Simulation summary

Q: What does r²SCAN give for Na3Hg2 (P42/mnm, No. 136) (r2SCAN structure)?
A: The G/A (ballistic) across (001) is 0.357 ×10¹⁵ S/m², the G/A (ballistic) across (100) is 0.222 ×10¹⁵ S/m², the G/A (ballistic) across (110) is 0.226 ×10¹⁵ S/m², the G/A (ballistic) across (101) is 0.325 ×10¹⁵ S/m² and the G/A (ballistic) across (111) is 0.304 ×10¹⁵ S/m².

Task: estimate the r²SCAN result for Ti2GaN MAX phase (r2SCAN structure).
Answer: G/A (ballistic) across (0001) 0.471 ×10¹⁵ S/m², G/A (ballistic) across (10-10) 0.453 ×10¹⁵ S/m², G/A (ballistic) across (11-20) 0.448 ×10¹⁵ S/m² and G/A (ballistic) across (10-11) 0.469 ×10¹⁵ S/m²

Task: estimate the PBEsol result for ZrRhGe (Pnma, No. 62) (r2SCAN structure, axes b < a < c).
Answer: G/A (ballistic) across (001) 0.477 ×10¹⁵ S/m², G/A (ballistic) across (100) 0.366 ×10¹⁵ S/m², G/A (ballistic) across (010) 0.464 ×10¹⁵ S/m², G/A (ballistic) across (110) 0.443 ×10¹⁵ S/m², G/A (ballistic) across (101) 0.424 ×10¹⁵ S/m² and G/A (ballistic) across (011) 0.487 ×10¹⁵ S/m²

Q: What does LAK give for Li3Pd (Fm-3m, No. 225) (r2SCAN structure)?
A: The G/A (ballistic) across (001) is 0.590 ×10¹⁵ S/m², the G/A (ballistic) across (110) is 0.540 ×10¹⁵ S/m² and the G/A (ballistic) across (111) is 0.576 ×10¹⁵ S/m².

Q: What does LAK give for LaNi2Ge2 (I4/mmm) (r2SCAN structure)?
A: The G/A (ballistic) across (001) is 0.664 ×10¹⁵ S/m², the G/A (ballistic) across (100) is 0.614 ×10¹⁵ S/m², the G/A (ballistic) across (110) is 0.597 ×10¹⁵ S/m², the G/A (ballistic) across (101) is 0.664 ×10¹⁵ S/m² and the G/A (ballistic) across (111) is 0.632 ×10¹⁵ S/m².

Q: What does r²SCAN give for NbNiP (Pnma) (r2SCAN structure, axes b < a < c)?
A: The G/A (ballistic) across (001) is 0.192 ×10¹⁵ S/m², the G/A (ballistic) across (100) is 0.172 ×10¹⁵ S/m², the G/A (ballistic) across (010) is 0.173 ×10¹⁵ S/m², the G/A (ballistic) across (110) is 0.176 ×10¹⁵ S/m², the G/A (ballistic) across (101) is 0.189 ×10¹⁵ S/m² and the G/A (ballistic) across (011) is 0.178 ×10¹⁵ S/m².

Q: What does HSE06 give for Ti6Si2B (P-62m, No. 189) (r2SCAN structure)?
A: The G/A (ballistic) across (0001) is 0.715 ×10¹⁵ S/m², the G/A (ballistic) across (10-10) is 0.230 ×10¹⁵ S/m², the G/A (ballistic) across (11-20) is 0.239 ×10¹⁵ S/m² and the G/A (ballistic) across (10-11) is 0.627 ×10¹⁵ S/m².

Q: What does r²SCAN give for Al5Mo (R-3c, No. 167) (r2SCAN structure)?
A: The G/A (ballistic) across (0001) is 0.378 ×10¹⁵ S/m², the G/A (ballistic) across (10-10) is 0.347 ×10¹⁵ S/m², the G/A (ballistic) across (11-20) is 0.342 ×10¹⁵ S/m² and the G/A (ballistic) across (10-11) is 0.348 ×10¹⁵ S/m².

Task: estimate the HSE06 result for LaMg2Ni (Cmcm, No. 63) (r2SCAN structure, axes a < c < b).
Answer: G/A (ballistic) across (001) 0.361 ×10¹⁵ S/m², G/A (ballistic) across (100) 0.480 ×10¹⁵ S/m², G/A (ballistic) across (010) 0.242 ×10¹⁵ S/m², G/A (ballistic) across (110) 0.455 ×10¹⁵ S/m², G/A (ballistic) across (101) 0.460 ×10¹⁵ S/m² and G/A (ballistic) across (011) 0.325 ×10¹⁵ S/m²

Q: What does r2SCAN + SOC give for Ni5Ga3Sn2 (Cmcm) (r2SCAN structure, axes a < c < b)?
A: The G/A (ballistic) across (001) is 0.442 ×10¹⁵ S/m², the G/A (ballistic) across (100) is 0.697 ×10¹⁵ S/m², the G/A (ballistic) across (010) is 0.495 ×10¹⁵ S/m², the G/A (ballistic) across (110) is 0.697 ×10¹⁵ S/m², the G/A (ballistic) across (101) is 0.687 ×10¹⁵ S/m² and the G/A (ballistic) across (011) is 0.486 ×10¹⁵ S/m².

Q: What does r²SCAN give for double hexagonal close-packed La (r2SCAN structure) (remark: the structure isn't fully relaxed; the lattice has imaginary phonons at 295 K in one or more functionals)?
A: The G/A (ballistic) across (0001) is 0.628 ×10¹⁵ S/m², the G/A (ballistic) across (10-10) is 0.567 ×10¹⁵ S/m², the G/A (ballistic) across (11-20) is 0.569 ×10¹⁵ S/m² and the G/A (ballistic) across (10-11) is 0.579 ×10¹⁵ S/m².

Q: What does LAK give for CaCu5 (P6/mmm, No. 191) (remark: not checked against measurements)?
A: The G/A (ballistic) across (0001) is 0.921 ×10¹⁵ S/m², the G/A (ballistic) across (10-10) is 0.653 ×10¹⁵ S/m², the G/A (ballistic) across (11-20) is 0.675 ×10¹⁵ S/m², the G/A (ballistic) across (10-11) is 0.874 ×10¹⁵ S/m² and the ballistic conductance per area, mean over all planes is 0.783 ×10¹⁵ S/m².

Task: estimate the r²SCAN result for NaCl-type SnAs (r2SCAN structure).
Answer: G/A (ballistic) across (001) 0.689 ×10¹⁵ S/m², G/A (ballistic) across (110) 0.792 ×10¹⁵ S/m² and G/A (ballistic) across (111) 0.838 ×10¹⁵ S/m²

Q: What does HSE06 give for Ti2AlC MAX phase (r2SCAN structure)?
A: The G/A (ballistic) across (0001) is 0.170 ×10¹⁵ S/m², the G/A (ballistic) across (10-10) is 0.537 ×10¹⁵ S/m², the G/A (ballistic) across (11-20) is 0.515 ×10¹⁵ S/m² and the G/A (ballistic) across (10-11) is 0.533 ×10¹⁵ S/m².

Task: estimate the r2SCAN + SOC result for Cs2AgAuCl6 (Fm-3m, No. 225) (r2SCAN structure) (remark: without dispersion, so weakly bound layers or chains may lie too far apart).
Answer: G/A (ballistic) across (001) 0.176 ×10¹⁵ S/m², G/A (ballistic) across (110) 0.201 ×10¹⁵ S/m² and G/A (ballistic) across (111) 0.202 ×10¹⁵ S/m²

Q: What does LAK give for LaPtSi2 (Cmcm, No. 63) (r2SCAN structure, axes c < a < b)?
A: The G/A (ballistic) across (111) is 0.475 ×10¹⁵ S/m².